compound; case; functional; remark; log10 of the net turnover frequency in s⁻¹ at 150 °C, neglecting competing reactions; log10 of the net turnover frequency in s⁻¹ at 250 °C, neglecting competing reactions; log10 of the net turnover frequency in s⁻¹ at 350 °C, neglecting competing reactions
amorphous HfO2 with 6.7 OH per 100 Å² of surface; "reaction HfCl4 → HfCl3* + Cl* at a full inhibitor layer of butanoic acid (bound by nPrCOOH + OH* → C4H7O2* + H2O; 5.0 per nm²), in-plane cell area 1.19 nm², pressure of the gas 10 Pa"; transition-state theory on ωB97M-V//r2SCAN+rVV10; "not checked against measurements; from a constrained structure, not a true saddle; in the adsorbed product the ligand only bridges to the surface; one patch of a glass that a learned potential made; other bonds change too; the inhibitors move aside, over an unknown barrier; the product can fall back, so it assumes a further step that takes 1 s; the top may be a constrained point on the way into the layer; the top of the way in, as none of the reaction's own was located; with estimated vibrations"; -3.8; -3.4; -4.4
clean W(110) surface; "reaction HfCl4 → HfCl3* + Cl* at a full inhibitor layer of (tert-butyl)(dimethylamino)dimethylsilane (bound by SiMe2(tBu)(NMe2) → SiC8H20N* + ½ H2; 2.0 per nm²), in-plane cell area 1.48 nm², pressure of the gas 10 Pa"; transition-state theory on r2SCAN+rVV10; "not checked against measurements; from a constrained structure, not a true saddle; the inhibitors move aside, over an unknown barrier; the top may be a constrained point on the way into the layer; with estimated vibrations"; -14.6; -11.9; -10.1